Compound	Space group	Functional	L* (CIELAB colour)	Colour parameter a*	CIELAB b*	Chroma C*
Mg₃Ir₈B₆	Fmmm, no. 69	r²SCAN	74	3	2	3